[ωB97M-V//ωB97X-D3(BJ)] the gas-phase dissociative ionization e⁻ + MoCpCl(CO)3 → MoCpCl(CO)2⁺ + CO + 2 e⁻ (remark: not checked against measurements; far from the other functionals): thermochemical threshold Eth(0 K) = 8.17 eV
[LC-ωPBE-D3(BJ)/SMD//B3LYP-D4 with no outer waters] aqueous conversion of [BiF(OH)(H2O)3]⁺ (distorted square pyramidal, singlet) to [BiF(OH)(H2O)2]⁺ (seesaw, singlet), water in the balanced reaction taken as liquid (remark: not checked against measurements): standard Gibbs energy change (ΔG°, 25 °C) = -0.1 kJ/mol
[ωB97M-V//r2SCAN+rVV10] TiI4/fluorinated m-HfO2(-111) (18.3 F nm⁻²), not dissociated, surface concentration 0.76E14 cm-2 (remark: not checked against measurements; the surface is metastable, as it has a lower form; a bond of the surface opens): adsorption energy (negative if bound) = -0.78 eV
[ωB97X-D3(BJ)] intermediate of the gas-phase ligand exchange Rh(hfac)(CO)2 + AlH3 → RhH(CO)2 + AlH2(hfac), singlet, with both the old and the new bonds; hfac: hexafluoroacetylacetonate: distance between the Rh and O atoms whose bond is broken in the reaction = 2.08 angstrom, Mayer bond order of the Rh–O bond broken in the reaction = 0.28, distance between the Al and H atoms whose bond is broken in the reaction = 1.89 angstrom, Mayer bond order of the Al–H bond broken in the reaction = 0.29, Rh–H separation for the bond created by the reaction = 1.63 angstrom, Mayer bond order for the rhodium–hydrogen bond established in the course of the reaction = 0.63
[scalar-relativistic LDA] an isolated pair of neutral Ba and Au atoms, lowest electronic state found, relative to the separate atoms (remark: not checked against measurements): interatomic potential at 0.9 Å = 555.6 eV, interatomic potential at 1 Å = 346.4 eV, interatomic potential at 1.1 Å = 217.5 eV, interatomic potential at 1.2 Å = 137.9 eV, interatomic potential at 1.3 Å = 88.11 eV, interatomic potential at 1.4 Å = 56.44 eV
[r²SCAN] ruthenium (space group P63/mmc), free-standing [0001] nanowire (d = 0.64 nm), 10-atom repeat unit, axial transport at 300 K (remark: not checked against measurements; magnetic here, unlike the bulk, perhaps spuriously): ballistic Landauer conductance = 2.38 G₀, ballistic conductance per unit area = 0.580 ×10¹⁵ S/m², ballistic conductance per unit area relative to bulk = 0.345, conductivity relative to bulk at the same constant relaxation time = 0.126, majority-spin ballistic conductance fraction G_maj/(G_maj + G_min) = 43 %
[r²SCAN] Li2RhAl (space group F-43m), r2SCAN-optimized geometry: ρ₀λ figure of merit in the constant-mean-free-path approximation = 9.60 ×10⁻¹⁶ Ω m²
[HSE06-D3//r2SCAN+rVV10] AlMe2Cl adsorbed on α-cristobalite SiO2(101) with 4.9 F per nm², not dissociated, surface concentration 0.61E14 cm-2 (remark: not checked against measurements; counts from the monomer, though the vapour can be largely dimers): adsorption energy (negative if bound) = -0.65 eV